First-principles data

BN (space group F-43m), V_B–S_N complex by HSE06 hybrid DFT (remark: v_B(-3) may not be converged) → binding energy of the complex (Fermi energy at the conduction band edge, isolated defects minus complex) 4.39 eV
cation-ordered rock-salt Li3NbO4, O_i defect, Δμ at the growth limit of lowest defect ΔH_f by r2SCAN with HSE06 band edges → defect formation energy E^f for a mid-gap Fermi level 2.53 eV
gallium nitride (GaN), V_Ga–Ca_Ga complex by r2SCAN meta-GGA (remark: Ca_Ga–v_Ga can rearrange into a lower defect) → binding energy of the complex (Ca_Ga (q = -1) + V_Ga (q = -2) -> (Ca_Ga-V_Ga) (q = -3), isolated defects minus complex) -0.41 eV
monoclinic ZrO2 (space group P21/c), V_O–F_O complex by HSE06 hybrid DFT → (0/−1) CTL above the VBM 5.05 eV, (0/−1) CTL below the CBM 0.15 eV
C14 TaMn2, (10-11) surface plane, outermost layer TaMn, subsurface Mn by r2SCAN meta-GGA → E_vac − E_F 4.2 eV
CuHg2BS4 (space group I-4), Li_Hg defect, 2c site (0, 0.5, 0.25) by r2SCAN with HSE06 band edges → (0/−1) CTL above the VBM 0.03 eV, (0/−1) CTL below the CBM 1.23 eV
Dy-Zn compound DyZn5 (space group P6/mmm), (10-10) surface plane, outermost layer a half-occupied layer of Zn, subsurface 2 Zn by r2SCAN meta-GGA → E_vac − E_F 4.4 eV
MnGeS4 (space group C2/m), (1 0 0) surface plane, outermost layer 2 S, subsurface MnGe by r2SCAN+rVV10 → magnetization integrated within the sphere around each topmost Mn atom 2.97 Bohr magnetons
Y2FeIr4Ge3 (space group P-4m2), neutral Ge vacancy, site 1b at 0.5 0.5 0, Ge-rich by r2SCAN meta-GGA → E_f (unrelaxed) 2.64 eV, change in total magnetic moment 0.0 Bohr magnetons
alpha-Zr (space group P63/mmc), dilute Sn solute by r2SCAN meta-GGA (remark: it replaces Zr) → heat of solution ΔH_sol from the pure element -1.32 eV, ΔH_sol at saturation 0.37 eV, volume change of the host lattice -4.2 Å³ per solute atom, vacancy–solute binding energy at the most strongly binding neighbor site 0.12 eV
La-Co-Zn compound LaCoZn2 (space group Cmcm), (0 0 1) surface plane, outermost layer Zn, subsurface LaCo by r2SCAN meta-GGA → Δz of surface Zn (positive away from the slab center) -0.20 Å
TlLaGeSe4 (space group Pbca) by r2SCAN+rVV10 → formation energy from the elements -1.1 eV/atom